Within DFT-HSE06, Ti2Si (space group #189) (remark: doubtful: it includes the strain energy of another functional's geometry) is found to have an energy of formation of -0.8 eV/atom.